First-principles data

1. ordered Bi2S1.5Te1.5 (Immm, no. 71): LDA density of states within about 0.2 eV of the Fermi level 0.627 states/eV per atom